DFT results

[DD-r²SCAN] wurtzite AlN, substitutional phosphorus on the aluminum site, M_tot = 1 μ_B at q = +1, M_tot = 0 μ_B at q = 0, metastable state at q = 0 (remark: one charge is never the lowest (negative U)): ΔQ in the one-dimensional configuration coordinate diagram (+1/0) = 4.26 amu^½ Å, max. atomic displacement, +1/0 = 0.61 angstrom
[r2SCAN] a-In-Zn-O (cation ratio In:Zn = 1:1), O atom (bonded to 2 In and 2 Zn at 1.96 to 2.22 Å), quenched, defect-free, sample ID 6 (remark: such values missed their lab check; a learned potential made the glass; the sign means little, as η is near 1): ¹⁷O quadrupole coupling C_Q (eQV_zz/h) = 2.00 MHz, quadrupole asymmetry parameter η = 0.91
[r²SCAN+rVV10] pristine Mo(110) slab, band of the rock of CH3 bonded to Mo and Si (mixed with the rock of CH3 bonded to Si; the highest in wavenumber of 3 such; one mode per cell) at the reacting site before the step Cl* + SiMe3* → SiMe3Cl (earlier: SiMe3Cl dissociates at its bond to Cl), cell area 1.1 nm²: assigned motion's contribution to the vibrational band = 62 %
[HSE06] HfO2 (Pca21), Ti on Hf's site next to Zr on Hf's site, charge +1, spin 1/2, about C1 symmetry, nucleus: O with 2 Hf at 2.14 to 2.26 Å, 1 Ti at 2.15 Å and 1 O at 2.30 Å, with the most spin (remark: a lower, rearranged state exists; the electron may be partly the host's own): smallest-magnitude principal value of the ¹⁷O hyperfine tensor = 39.3 MHz, oxygen-17 hyperfine interaction tensor eigenvalue with the middle absolute value = 41.7 MHz, ¹⁷O principal hyperfine coupling constant (largest in magnitude) = -254 MHz, core-polarization contribution to the ¹⁷O isotropic hyperfine coupling constant = 85.1 MHz
[r²SCAN on HSE06 geometries] zincite (ZnO), complex formed by substitutional copper on the zinc site and substitutional tin on the zinc site, charge +2, spin 1/2, about C1 symmetry, nucleus: O with 1 Sn at 1.95 Å, 2 Zn at 2.04 Å and 1 Cu at 2.30 Å, 2.3 Å from the atom with the most spin: nuclear quadrupole coupling constant of ¹⁷O = -4.36 MHz, net spin within the atom's Voronoi cell = 0.000 electrons
[ωB97M-V/SMD//B3LYP-D4 with no outer waters] aqueous [Hg(C6H5N3)(H2O)5]²⁺ ion, distorted octahedral, singlet, ligand bound by 1 ring N, protonated at ring N; ligand, in any protonation state: benzotriazole: Wiberg bond index (WBI) for Hg–N(ligand ring) = 0.29, minimum Hg–water Wiberg bond order = 0.07, largest Hg–O(water) Wiberg bond index = 0.17
[r²SCAN ΔSCF on HSE06 geometries] o-Hf0.5Zr0.5O2(100) on a-SiO2, Si atom (bonded to 1 H at 1.57 Å, 2 O at 1.61 to 1.67 Å and 1 Zr at 2.83 Å; bonded to the added H; 0.2 Å into the amorphous SiO2 from the interface) at an O vacancy with added H (charge -1; 0.3 Å into the amorphous SiO2 from the interface) in a stack (remark: atoms' shifts narrowly missed their lab check; one small model of the interface; the alloy is an ordered stand-in; atoms move off their sites; the frozen core made Si's shifts 12% too large in test molecules): Si 2p core-level shift relative to the same atom in the defect-free structure = -2.28 eV
[r2SCAN] amorphous indium gallium zinc oxide with an atomic ratio of In:Ga:Zn = 1:3:2, Ga atom (neighbours O at 1.81, 1.85, 1.87 and 1.88 Å; nearest metal Ga at 2.79 Å; 3.96 Å from the defect) at an O vacancy (charge +2; the missing O was bonded to 1 In and 2 Ga; nearest metals In at 2.2 Å, Ga at 2.4 Å, Ga at 2.8 Å, Ga at 2.9 Å and Zn at 3.0 Å) (remark: such values missed their lab check; a learned potential made the glass): ⁷¹Ga quadrupole coupling C_Q (eQV_zz/h) = -22.4 MHz, quadrupole asymmetry parameter η = 0.27
[r²SCAN ΔSCF on HSE06 geometries] Ge(001) with an overlayer of GeO2, Ge atom (bonded to 1 O at 1.79 Å and 3 Ge at 2.44 to 2.67 Å; 1.6 Å from the defect's centre; 1.5 Å into the Ge from the interface) at an O vacancy (charge 0; 0.9 Å into the Ge from the interface) in a stack (remark: atoms' shifts narrowly missed their lab check; one small model of the interface): Ge 2p core-level shift relative to the same atom in the defect-free structure = -0.35 eV
[HSE06 on r²SCAN geometries] amorphous In-Ga oxide (In:Ga = 1:2), O atom (bonded to 1 In and 2 Ga; to 2 In and 2 Ga without the defect; 2.91 Å from the defect) at an O vacancy holding one H (charge -1; as H on metal; the missing O was bonded to 2 In and 1 Ga; nearest metals Ga at 1.6 Å, In at 2.4 Å, In at 2.5 Å, Ga at 3.2 Å and Ga at 3.4 Å) (remark: such values missed their lab check; a learned potential made the glass; metals trap two of the electrons, and in HSE06 such forms are almost never as stable as charge +1; includes a lasting rearrangement of the glass): ¹⁷O quadrupole coupling C_Q (eQV_zz/h) = 6.56 MHz
[r2SCAN] interstitial hydrogen in amorphous indium tungsten oxide (In:W = 5:1) (remark: a learned potential made the glass; not checked against measurements): standard deviation across sites of the energy of a hydroxyl next to two trapped electrons relative to the hydride in charge state -1 = 0.37 eV
[DD-PBE0 on HSE06 geometries] tetragonal SrTiO3, substitutional technetium on the titanium site, charge -1, spin 1, about C2h symmetry, nucleus: Ti with 6 O at 1.92 to 1.99 Å, 3.9 Å from the atom with the most spin, mean of 2 alike (remark: some of the distortion may be the host's own): net spin within the atom's Voronoi cell = 0.031 electrons
[PBEsol] cubic W (Im-3m), Au_W at the 1/2⟨111⟩ screw dislocation, slip vector 1/2⟨111⟩, line sense along ⟨111⟩, one defect per 8.2 Å of dislocation length (remark: the same calculation in r2SCAN missed its lab check): defect–dislocation binding energy, positive for attraction = 1.32 eV
[transition-state theory with Eckart tunneling on ωB97M-V//ωB97X-D3(BJ)] the gas-phase ligand exchange Cu(P(CH3)3)(acac) + Zn(C2H5)2 → Cu(P(CH3)3)(C2H5) + Zn(C2H5)(acac), acac: acetylacetonate (remark: not checked against measurements; a lower saddle may exist; overstated, as the saddle lies below the reactants; another path may be far faster): base-10 logarithm of the high-pressure-limit probability of reaction per collision at 100 °C = -4.0, base-10 logarithm of the high-pressure-limit probability of reaction per collision at 200 °C = -4.8, base-10 logarithm of the high-pressure-limit probability of reaction per collision at 300 °C = -5.3, base-10 logarithm of the high-pressure-limit probability of reaction per collision at 400 °C = -5.6
[HSE06] Ti_Al + H near the interface of amorphous Al2O3 on amorphous InGaZnO4, at a depth of 1.3 Å in amorphous Al2O3 from interface 1 (remark: one site in one model; the passivant doesn't stay bonded at the defect; its depth differs with its charge): net magnetic moment (spin only) in charge state +1 = 1 μB, maximum Hirshfeld spin moment on a single atom (Ti), charge state +1 = 0.89 μB
[r²SCAN+rVV10 on rescaled rev-vdW-DF2 geometries] subsurface interstitial H under the Al-terminated NiAl(100) surface, 1.5 H atoms/nm², most stable site up to 2.15 Å deep (remark: the same calculation in rev-vdW-DF2 missed its lab check on pure metals): energy referenced to hydrogen adsorbed on the surface = 1.40 eV
[HSE06 on r²SCAN geometries] amorphous indium gallium zinc oxide with an atomic ratio of In:Ga:Zn = 2:1:3, Zn atom (bonded to 4 O; 3.73 Å from the defect) at an O vacancy holding one H (charge +1; as H on metal; the missing O was bonded to 2 In, 1 Ga and 1 Zn; nearest metals Ga at 1.7 Å, In at 2.2 Å, In at 2.5 Å, Zn at 2.5 Å and Ga at 3.2 Å) (remark: such values missed their lab check; a learned potential made the glass): ⁶⁷Zn quadrupole coupling constant (C_Q) = 21.5 MHz
[r2SCAN] titanium-doped 4H-SiC (P6_3mc) containing 3.0×10²¹ cm⁻³ of substitutional Ti_Si (6.25% of that sublattice), ordered array of neutral impurities on quasi-cubic (k) sites, 4 nearest-neighbor C, pure host's r2SCAN lattice, local symmetry 3m, spin-orbit coupling neglected (remark: not checked against measurements; another form is close in energy, and other methods may prefer it): center of the conduction-band Ti d level relative to the valence band edge = 3.47 eV, Ti d-band minimum in the conduction band (relative to E_V) = 2.62 eV, energy above the valence band edge of the top of the Ti d level in the conduction band = 5.44 eV, degree of filling of the Ti d-derived band lying in the conduction band = 0.0 %, Ti contribution to the Ti d-derived level in the conduction band = 62 %
[r²SCAN+rVV10] a 6-atom Mg cluster on monolayer 1T-PtSe2, lowest form found, unreacted with the surface (remark: this method missed its lab check; a larger cell may hold a lower, longer shape; rests on an intact structure that is metastable against reacting with the surface): energy per atom to break the cluster up completely into isolated adatoms on the surface = 0.27 eV, energy required to detach a single atom from the cluster onto the bare surface as an isolated adatom = 0.41 eV, energy per atom relative to the bulk metal = 0.55 eV, E_b = (E_slab + n E_atom − E_cluster/slab)/n = 1.26 eV, binding energy relative to separate adsorbed clusters of 4 and 2 atoms (positive if bound) = 0.78 eV, binding energy relative to separate adsorbed clusters of 3 and 3 atoms (positive if bound) = 1.05 eV
[rev-vdW-DF2] the reaction Ir(cod)(Cp)* + O* → Ir(cyclo[CCHCHCHCH])(cod)* + OH* on Ir(100), cod: 1,5-cyclooctadiene (remark: this method puts whole depositions too far uphill; an adsorbate's ring lies on the surface, and has nearly left its metal): energy of reaction with all species adsorbed separately = -3.70 eV
[optB88-vdW//rev-vdW-DF2] the reaction Ru(acac)2(CO)2* → Ru(acac)(CO)2* + acac* on Al-terminated RuAl(100) precovered with 4.3 C2H5 per nm², 1.61 nm² cell, acac: acetylacetonate (remark: the same calculation in rev-vdW-DF2 missed its lab check on clean surfaces' barriers; only an estimate, as no saddle converged): E_TS − E_IS, with the adsorbed reactant as initial state = 0.57 eV
[r2SCAN] amorphous indium gallium zinc oxide with an atomic ratio of In:Ga:Zn = 1:3:6, Ga atom (neighbours O at 1.82, 1.85 and 1.90 Å; H at 1.64 Å; nearest metal Ga at 3.03 Å; 1.64 Å from the defect) at an O vacancy holding one H (charge -1; as H on metal; the missing O was bonded to 1 Ga and 2 Zn; nearest metals Ga at 1.8 Å, Zn at 1.9 Å, Zn at 2.5 Å, Ga at 2.9 Å and Zn at 3.4 Å) (remark: not checked against measurements; a learned potential made the glass; it may ionize in a larger cell; metals trap two of the electrons, and in HSE06 such forms are almost never as stable as charge +1; without the cell's charged background, about 0.2 eV higher per unit of positive charge; with the core hole its sign may differ): initial-state ΔBE(Ga 1s) vs. the Ga mean in the defect-free film = -0.01 eV, Ga 1s binding energy shift without final-state effects, relative to the same atom in the absence of the defect = 0.59 eV
[harmonic transition-state theory on rev-vdW-DF2] CHCHCHCHC* + O* → CCHCHCHC* + OH* step on the (111) surface of Pt (remark: this method missed its lab check on barriers): common logarithm of the rate constant of the forward reaction in s⁻¹ per site, at 200 °C and unit coverages = 0.6, common logarithm of the rate constant of the forward reaction in s⁻¹ per site, at 300 °C and unit coverages = 2.8, common logarithm of the rate constant of the forward reaction in s⁻¹ per site, at 400 °C and unit coverages = 4.4, log10(k_rev/s⁻¹) at 300 °C, per site at unit coverages = 0.3
[r2SCAN] zinc-blende GaAs (F-43m), S on As's site next to Sn on Ga's site, charge 0, C3v symmetry, atom: the defect's S, with 3 Ga as neighbours (remark: the structure may be metastable in r2SCAN): single-atom spring constant k_max along the stiffest direction with all other atoms clamped = 9.78 eV/Å², second-largest eigenvalue of the single-atom Hessian (all other atoms frozen) = 9.77 eV/Å², on-site force constant along the softest direction (all other atoms fixed) = 3.01 eV/Å²
[ωB97M-V/SMD//B3LYP-D4] the intermediate in the aqueous cleavage of the Si-N bond of Si(OH)3-NH2 (a cluster model of silicon nitride) by NH3, 3 further explicit waters, etchant at 1 mol/L, associative path; at this point: adduct: WBI of the Si–N bond to the leaving group = 0.42, q_IAO(central Si) = 1.82 e, IAO partial charge of the leaving nitrogen atom = -0.76 e
[HSE06] 4H-SiC, complex formed by a silicon-on-carbon antisite and substitutional titanium on the silicon site, 4H polytype, charge -1, spin 1/2, on the quasi-cubic site of C and the quasi-cubic site of Si, about Cs symmetry, nucleus: Si with 3 C at 1.88 to 1.89 Å and 1 Si at 2.17 Å, 3.82 Å from the atom with the most spin, mean of 2 alike (remark: the isotropic part lacks core polarization): weakest principal silicon-29 hyperfine coupling = -19.6 MHz, median-magnitude eigenvalue of A(²⁹Si) = -19.6 MHz, ²⁹Si A-tensor eigenvalue of greatest magnitude = -22.8 MHz
[HSE06] alpha-Ge, substitutional silver dopant, at the measured lattice, charge -2, spin 1/2, about Cs symmetry, nucleus: Ge with 3 Ge at 2.43 to 2.45 Å and 1 Ag at 2.48 Å, with the most spin (remark: probably depends on the cell's size; sensitive to the k-mesh; the isotropic part lacks core polarization): ⁷³Ge hyperfine principal value A_1 (ordered by increasing magnitude) = -76.4 MHz, germanium-73 hyperfine tensor eigenvalue with the middle absolute value = -76.9 MHz, germanium-73 hyperfine interaction along the principal axis of strongest coupling = -114 MHz
[r2SCAN] ZnO (wurtzite), Ce content 2.08% of cation sites, compensating cation vacancies 2.08% of cation sites, zero stress, one Zn46CeO48 special quasirandom structure (SQS) (remark: not checked against measurements): cell length a = 3.231 angstrom, cell parameter c = 5.236 angstrom
[r2SCAN] Si_Mo at the coincidence interface of tetragonal MoSi2(110) with TiN(001), TiN strained 2.7% and -3.8% to fit a 6:12 surface-cell match at 1.7°, antisite density one per 1.06 nm² (remark: not checked against measurements; an idealized interface, with no sites tried inside the TiN): free-surface segregation energy from a substitutional site in bulk MoSi2 (negative if bound) (antisite atom on the TiN fracture surface) = -3.28 eV
[r2SCAN] V_O–N complex near the a-Al2O3/bixbyite In2O3(001) interface, 2.4 Å deep in bixbyite-phase In2O3, relative to interface 1 (remark: one site in one model; the defect moves or rebonds away from this site; includes a wider rearrangement of the stack; an unsure charge correction; the same calculation in HSE06 missed its lab check): ε(+4/0) − E_VBM of bixbyite In2O3 = 0.94 eV
[r2SCAN] cubic Nb3Al (Pm-3n), unsupported Ø 0.92 nm nanowire with [110] axial orientation, made, 28 atoms per unit cell, composition Al7Nb21: proportion of bulk bonds up to 3.49 Å long missing from the unrelaxed as-cut structure = 32 %, fraction of undercoordinated atoms in the ideal bulk-cut structure = 82 %
[PBEsol on HSE06 geometries] beta-Si3N4 (P63/m), complex formed by substitutional aluminum on the silicon site and substitutional magnesium on the silicon site, charge 0, spin 1/2, about C1 symmetry, nucleus: Mg with 4 N at 1.91 to 2.05 Å, part of the defect, 2.05 Å from the atom with the most spin (remark: the isotropic part lacks core polarization): A_iso(²⁵Mg) = 1.63 MHz, axial component b of the ²⁵Mg hyperfine tensor (A_∥ = A_iso + 2b) = -0.10 MHz